Q: What does optB88-vdW give for monoclinic CuInZrSe3 (P2_1/m) (remark: doubtful: the gap is so narrow that the bands may be inverted)?
A: The CBM effective mass is 0.74 mₑ.

Task: estimate the PET-OMat-S (machine-learned potential) result for Hg3Se2Te (P3m1).
Answer: V/N 32.9 Å³ per atom

Task: estimate the r2SCANh result for trigonal Sr2SH2 (P-3m1) (at the lattice parameters of Ba2SH2).
Answer: computed bandgap 2.99 eV

Q: What does PBEsol+D3(BJ) give for rhombohedral SrCdSn2O6 (R3) (remark: doubtful: it includes the strain energy of another functional's geometry)?
A: The energy of mixing ΔE_mix (reference states: CdSnO3 and SrSnO3, both in space group R-3) is -3.396 meV atom⁻¹.

Task: estimate the SevenNet-l3i5 (machine-learned potential) result for tetragonal Cs2ZrBr5I (I4mm) (+0.8% (100) biaxial strain).
Answer: E_strained − E_unstrained 0.256 meV atom⁻¹ and mean in-plane stress (negative in compression) 0.124 GPa

Task: estimate the HSE06 result for orthorhombic LuAlTa2O8 (Cmmm).
Answer: V/N 11.6 Å³ per atom

Q: What does HSE06 give for ZrRu2Si (Fm-3m)?
A: The computed direct band gap is 1.017 eV.

Task: estimate the HSE06 result for orthorhombic CsAlSeS (Ama2).
Answer: computed bandgap 3.91 eV

Q: What does BEEF-vdW give for CuPt-ordered In0.5Ga0.5P (R3m) (+2% (10-10) biaxial strain)?
A: The computed direct band gap is 0.272 eV.
Measurements on unstrained In0.5Ga0.5P (CuPt-ordered, R3m) find a band gap of 1.85 eV (298 K, ordered alloy, smallest gap observed).

Task: estimate the PBEsol result for monoclinic K2YBiS4 (P2/m).
Answer: E_form -1.40 eV/atom

Q: What does MS0 give for trigonal In3Al3Sb2As4 (P3m1) (P = 2 GPa)?
A: The computed direct band gap is 0.661 eV.

Q: What does r2SCAN give for Be5STe4 (R3m) (-1% biaxial strain in the (10-10) plane) (remark: without LO-TO splitting)?
A: The highest phonon wavenumber at q = 0 (without LO–TO splitting) is 599 cm^-1.

Q: What does r2SCAN give for trigonal In3GaAl2N6 (P3m1)?
A: The CBM effective mass is 0.14 mₑ.

Task: estimate the rVV10 result for hexagonal LaFBr2 (P6_3/mmc) (ε_[11-20] = +1.5%, uniaxial).
Answer: E_strained − E_unstrained 1.268 meV atom⁻¹ and axial stress under uniaxial loading (tensile positive) 1.002 GPa

Q: What does rigid-ion Morse (force field) give for trigonal Mg5ZnO6 (P31m)?
A: The energy of mixing ΔE_mix (reference states: ZnO and MgO, both in space group P63mc) is -0.374 meV atom⁻¹.

Task: estimate the PBEsol result for tetragonal ZrPbTe (P4/nmm) (remark: without LO-TO splitting).
Answer: highest phonon wavenumber at q = 0 (without LO–TO splitting) 200 cm^-1

Task: estimate the r2SCAN result for monoclinic Cu2Sc2STe3 (C2) (+0.5% (100) biaxial strain).
Answer: lattice constant a 13.72 Å, lattice parameter b 4.449 Å, unit-cell edge length c 6.467 Å, mass density 5.575 g/cm3, average nearest-neighbor distance 2.463 Å and distance from sulfur to the closest atom in its first coordination shell 2.262 Å

Q: What does HSE06 give for gamma-TiAl (P4/mmm) (-3% uniaxial strain along [001])?
A: The computed bandgap is 0.00 eV.
Measurements on unstrained TiAl (phase not stated) find a band gap of 0 eV (metallic, no gap).

Task: estimate the PET-MAD-S 1.6 (machine-learned potential) result for rhombohedral Ti2GaC (R3m).
Answer: elastic stiffness c44 90.68 GPa, ν (Hill average) 0.214, longitudinal wave velocity of the polycrystalline aggregate 6.985 km/s, transverse acoustic velocity vT in polycrystalline form 4.215 km/s and Debye temperature ΘD from the average sound velocity 580.6 K

Q: What does optB88-vdW give for Ra2LaSbO6 (R-3)?
A: The E_form is -2.88 eV/atom.

Q: What does SevenNet-0 (machine-learned potential) give for monoclinic KAlSe2O8 (C2/m)?
A: The lowest ω_opt(Γ) (< 0 if imaginary) is 61.46 cm^-1.

Task: estimate the TM result for trigonal Sc2S (P-3m1) (ε_[1-100] = +2.4%, uniaxial).
Answer: V/N 20.7 Å³ per atom

Q: What does PBEsol give for MgBeC4 (Cmmm)?
A: The V/N is 11.0 Å³ per atom.

Q: What does HSE06 give for φ-AgIn2 (I4/mcm) (-1.5% biaxial strain in the (110) plane)?
A: The D(E) averaged from about 0.2 eV below to about 0.2 eV above EF is 0.310 states/eV per atom, the E_strained − E_unstrained is 0.573 meV atom⁻¹ and the mean in-plane stress (negative in compression) is -0.633 GPa.

Q: What does B1WC give for rhombohedral Mg2Cd5Se2Te5 (R3m)?
A: The computed bandgap is 1.29 eV.

Q: What does HSE06 give for cubic lithium nitride (Pm-3m)?
A: The computed direct band gap is 2.639 eV.

Task: estimate the PBEsol result for trigonal CoCu2 (P-3m1).
Answer: D(E) averaged from about 0.4 eV below to about 0.4 eV above EF 0.794 states/eV per atom, spin polarization P close to the Fermi level -51.04 %, highest phonon frequency at q = 0 for the cell used in the calculation 282.8 cm^-1 and largest local magnetic moment (spin contribution) 1.515 μ_B

Task: estimate the PBEsol result for rhombohedral LiCa2AgBr6 (R3) (ε_[1-100] = +3%, uniaxial).
Answer: lowest ω_opt(Γ) (< 0 if imaginary) 42.25 cm^-1

Q: What does CAM-B3LYP give for trigonal ordered CdS0.125Se0.875 (P3m1)?
A: The computed direct band gap is 3.980 eV.

Q: What does PBEsol give for monoclinic InHOSe (P2_1/m)?
A: The E_form is -0.96 eV/atom.

Task: estimate the Hartree-Fock result for γ-germanium nitride (Fd-3m).
Answer: lowest ω_opt(Γ) (< 0 if imaginary) 170.0 cm^-1

Q: What does LDA give for tetragonal Ni5SiAs (P4/mmm)?
A: The V/N is 11.2 Å³ per atom.